{"formula": "MoMn3Te8", "sg": "R-3m", "xc": "r2SCAN+rVV10", "near-Fermi-level density of states (DOS, window half-width ≈ 0.4 eV) [states/eV per atom]": 0.402, "spin polarization ratio near the Fermi energy [%]": 63.68, "largest atomic spin magnetic moment [Bohr magnetons]": 3.698}
{"formula": "orthorhombic WPbO3", "sg": "Cmmm", "xc": "DFT (PBEsol)", "near-Fermi-level density of states (DOS, window half-width ≈ 0.4 eV) [states/eV per atom]": 0.412}
{"formula": "Ni9AuBi2", "sg": "P4/mmm", "case": "on the lattice of Ni9AuSn2", "xc": "DFT (PBEsol)", "near-Fermi-level density of states (DOS, window half-width ≈ 0.4 eV) [states/eV per atom]": 1.156, "spin polarization ratio near the Fermi energy [%]": -9.02, "largest atomic spin magnetic moment [Bohr magnetons]": 0.227}
{"formula": "tetragonal Sn2Mn", "sg": "I4/mcm", "xc": "DFT (PBEsol)", "near-Fermi-level density of states (DOS, window half-width ≈ 0.4 eV) [states/eV per atom]": 0.618, "spin polarization ratio near the Fermi energy [%]": -27.76, "largest atomic spin magnetic moment [Bohr magnetons]": 2.172, "magnetocrystalline anisotropy energy (positive for an easy axis) [meV per atom]": -0.148, "uniaxial magnetocrystalline anisotropy constant K_u (positive for easy axis) [MJ/m³]": -1.264, "orbital magnetic moment μ_L of the most magnetic species [Bohr magnetons]": 0.035, "lab value": "ordered moment = 2.36 μB (CuAl2 (C16) type, for Mn, 77 K, neutron diffraction)"}
{"formula": "hexagonal Pb3Sc5", "sg": "P63/mcm", "xc": "r2SCAN meta-GGA", "near-Fermi-level density of states (DOS, window half-width ≈ 0.4 eV) [states/eV per atom]": 0.681}
{"formula": "orthorhombic Ru4Zr2HfGe2Si2", "sg": "Immm", "xc": "r2SCAN-L", "near-Fermi-level density of states (DOS, window half-width ≈ 0.4 eV) [states/eV per atom]": 0.618}
{"formula": "monoclinic Mo3NbS7Se", "sg": "Cm", "xc": "GFN1-xTB (tight binding)", "near-Fermi-level density of states (DOS, window half-width ≈ 0.4 eV) [states/eV per atom]": 0.405}
{"formula": "triclinic Cu2C3S3", "sg": "P-1", "xc": "DFT (PBEsol)", "near-Fermi-level density of states (DOS, window half-width ≈ 0.4 eV) [states/eV per atom]": 0.221}
{"formula": "monoclinic Fe2S3N", "sg": "C2/m", "case": "C2/m order with 50% unlike pairs", "xc": "HSE12s", "near-Fermi-level density of states (DOS, window half-width ≈ 0.4 eV) [states/eV per atom]": 0.062}
{"formula": "trigonal Sn2Au3Ni6Pd", "sg": "P-3m1", "xc": "PBEsol+SOC", "near-Fermi-level density of states (DOS, window half-width ≈ 0.4 eV) [states/eV per atom]": 0.756}
{"formula": "Y2Ag2MgGa2", "sg": "P-1", "case": "P-1 order", "xc": "HSE06 hybrid DFT", "near-Fermi-level density of states (DOS, window half-width ≈ 0.4 eV) [states/eV per atom]": 0.438}
{"formula": "trigonal BiPtBaO6", "sg": "P312", "xc": "r2SCAN meta-GGA", "remark": "doubtful: the average over energy may be far from the value at the Fermi level itself, and can even change the other way", "near-Fermi-level density of states (DOS, window half-width ≈ 0.4 eV) [states/eV per atom]": 0.623}
{"formula": "trigonal Sn6CuAu3Ni2", "sg": "P-31m", "case": "+1% biaxial strain in the (0001) plane, other dimensions held", "xc": "r2SCAN meta-GGA", "remark": "doubtful: the average over energy may be far from the value at the Fermi level itself, and can even change the other way", "near-Fermi-level density of states (DOS, window half-width ≈ 0.4 eV) [states/eV per atom]": 0.399}
{"formula": "tetragonal PtCr", "sg": "P4/mmm", "xc": "r2SCAN meta-GGA", "near-Fermi-level density of states (DOS, window half-width ≈ 0.4 eV) [states/eV per atom]": 1.148, "largest atomic spin magnetic moment [Bohr magnetons]": 3.098, "lab value": "PtCr (CuAu (L1_0) type, P4/mmm): ordered moment = 2.24 μB (for Cr, 298 K, neutron diffraction)"}
{"formula": "L10 PdAu", "sg": "P4/mmm", "xc": "r2SCAN meta-GGA", "remark": "doubtful", "near-Fermi-level density of states (DOS, window half-width ≈ 0.4 eV) [states/eV per atom]": 0.831}
{"formula": "tetragonal Ni2PtMnN", "sg": "P4/mmm", "case": "spins parallel", "xc": "r2SCAN meta-GGA", "near-Fermi-level density of states (DOS, window half-width ≈ 0.4 eV) [states/eV per atom]": 0.650, "spin polarization ratio near the Fermi energy [%]": -29.36, "largest atomic spin magnetic moment [Bohr magnetons]": 3.661}